formula & space group & system & functional & remark & result \\
\hline
SiGe & Imm2 & +1.6% uniaxial strain along [100], other dimensions held & GFN1-xTB (tight binding) & - & elastic strain energy 2.407 meV/atom; applied uniaxial stress (σ > 0 for tension) 2.038 GPa \\
FeNiSi$_2$ & P2$_1$ & +3% uniaxial deformation along [100] & PBE & - & elastic strain energy 7.663 meV/atom; applied uniaxial stress (σ > 0 for tension) 7.195 GPa \\
Sn$_3$Ge$_5$ & P3m1 & +2% uniaxial deformation along [1-100] & PBE & - & elastic strain energy 2.596 meV/atom; applied uniaxial stress (σ > 0 for tension) 1.592 GPa \\
MgZnO2 & R-3m & -4.5% biaxial strain in the (0001) plane, other dimensions held & SevenNet-0 (machine-learned potential) & - & elastic strain energy 52.42 meV/atom; mean biaxial stress (tension positive) -21.13 GPa \\
InGaO$_3$ & R32 & (0001) plane strained biaxially by -1.5% & PBE & - & elastic strain energy 6.145 meV/atom; mean biaxial stress (tension positive) -5.457 GPa \\
NaLiV$_2$O$_6$ & C2/c & (001) plane strained biaxially by +1% & PBEsol & - & elastic strain energy 0.199 meV/atom; mean biaxial stress (tension positive) 0.533 GPa \\
Nb4C2PS & P-6m2 & +2.4% biaxial strain in the (0001) plane, other dimensions held & SevenNet-l3i5 (machine-learned potential) & - & elastic strain energy 17.26 meV/atom; mean biaxial stress (tension positive) 7.788 GPa \\
ilmenite NaSbO3 & R-3 & -0.5% biaxial strain in the (0001) plane & PBEsol & - & elastic strain energy 0.691 meV/atom; mean biaxial stress (tension positive) -1.437 GPa \\
Tl3AsSe3 & R3m & +1.5% shear strain between [1-100] and [11-20] & PBEsol & - & elastic strain energy 0.034 meV/atom; τ$_{shear}$ 0.076 GPa \\
Li$_3$Fe$_3$TeO$_8$ & R-3m & +1.6% uniaxial deformation along [0001], cell otherwise fixed & CHGNet 0.3.0 (machine-learned potential) & - & elastic strain energy 0.621 meV/atom; applied uniaxial stress (σ > 0 for tension) 1.190 GPa \\
In$_2$TeS & Fmmm & (001) plane strained biaxially by -0.5% & r²SCAN & - & elastic strain energy 0.303 meV/atom; mean biaxial stress (tension positive) -0.295 GPa \\
NbZr$_2$O$_6$ & P-3m1 & (0001) plane strained biaxially by +1.2% & WC & - & elastic strain energy 2.661 meV/atom; mean biaxial stress (tension positive) 3.191 GPa \\
GaP & R-3m & +1.5% biaxial strain in the (0001) plane, other dimensions held & PBEsol & - & elastic strain energy 5.047 meV/atom; mean biaxial stress (tension positive) 2.752 GPa \\
Nb5N6 & P63/mcm & -1.5% biaxial strain in the (0001) plane & MACE-MPA-0 (machine-learned potential) & - & elastic strain energy 9.214 meV/atom; mean biaxial stress (tension positive) -8.884 GPa \\
ScCuSTe & Pmm2 & -2% uniaxial deformation along [001] & PBEsol & - & elastic strain energy 1.500 meV/atom; applied uniaxial stress (σ > 0 for tension) -1.122 GPa \\
Al$_4$P$_2$AsSb & Pmm2 & +3% uniaxial deformation along [001] & SevenNet-0 (machine-learned potential) & - & elastic strain energy 4.336 meV/atom; applied uniaxial stress (σ > 0 for tension) 2.037 GPa \\
Sn2GeSe6 & C2/m & +1.2% biaxial strain in the (001) plane & PBE+D3(BJ) & - & elastic strain energy 1.502 meV/atom; mean biaxial stress (tension positive) 0.829 GPa \\
tin monoxide & - & 2D form, biaxial in-plane strain ε = +1% & PET-OMAD-S (machine-learned potential) & doubtful: it relaxed to a cell whose proportions differ from the given one's by over 8% & elastic strain energy 0.783 meV/atom; mean normal membrane stress (tension positive) 0.375 N/m \\
Bi$_5$Sb$_3$Se$_{12}$ & Pm & sheared by +1.8% between the [100] and [010] axes & GFN1-xTB (tight binding) & - & elastic strain energy 0.840 meV/atom; τ$_{shear}$ 0.675 GPa \\
Hg$_2$SeTe & R3m & (10-10) plane strained biaxially by +2% & PBEsol & - & elastic strain energy 4.651 meV/atom; mean biaxial stress (tension positive) 1.208 GPa \\
AgCuIn$_4$ & I422 & +2% uniaxial deformation along [001] & PBEsol & doubtful & elastic strain energy 1.057 meV/atom \\
TaNbMoP$_3$ & Amm2 & +1% uniaxial deformation along [100] & PET-MAD-S 1.6 (machine-learned potential) & - & elastic strain energy 1.418 meV/atom; applied uniaxial stress (σ > 0 for tension) 2.992 GPa \\
SnSi2O6 & C222 & +1.2% uniaxial strain along [010] & MACE-MPA-0 (machine-learned potential) & - & elastic strain energy 0.421 meV/atom; applied uniaxial stress (σ > 0 for tension) 0.701 GPa \\
SiSn & Pmma & -1% uniaxial deformation along [010] & LDA & - & elastic strain energy 0.848 meV/atom; applied uniaxial stress (σ > 0 for tension) -1.029 GPa \\
EuBi$_3$ & P4/mmm & (001) plane strained biaxially by -1.5% & PET-OMat-S (machine-learned potential) & - & elastic strain energy 3.028 meV/atom; mean biaxial stress (tension positive) -1.102 GPa \\
Ba2HgZnO4 & P4/mmm & +2% biaxial strain in the (001) plane, other dimensions held & MACE-MPA-0 (machine-learned potential) & - & elastic strain energy 6.861 meV/atom; mean biaxial stress (tension positive) 2.697 GPa \\
CsKCl2 & R-3m & -0.5% biaxial strain in the (0001) plane & SevenNet-0+D3(BJ) (machine-learned potential) & - & elastic strain energy 0.131 meV/atom; mean biaxial stress (tension positive) -0.119 GPa \\
Cu2ZnSnS4 & I-42m & +0.75% biaxial strain in the (110) plane & PET-OMat-S (machine-learned potential) & - & elastic strain energy 0.915 meV/atom; mean biaxial stress (tension positive) 0.943 GPa \\
InGa$_3$As$_4$ & P-43m & (001) plane strained biaxially by -1.2% & PBE+D3 & doubtful: it includes the strain energy of another functional's geometry & elastic strain energy 5.459 meV/atom \\
CuAu-I ordered GaInAs2 & P-4m2 & -0.5% biaxial strain in the (001) plane & PBEsol & - & elastic strain energy 0.370 meV/atom; mean biaxial stress (tension positive) -0.449 GPa \\
SnSiO$_4$ & Cmmm & (100) plane strained biaxially by -1.5% & PBEsol & - & elastic strain energy 8.051 meV/atom; mean biaxial stress (tension positive) -8.478 GPa \\
Bi$_2$SbGaTe$_6$ & Cm & (100) plane strained biaxially by -0.75% & rev-vdW-DF2 & - & elastic strain energy 0.695 meV/atom; mean biaxial stress (tension positive) -0.423 GPa \\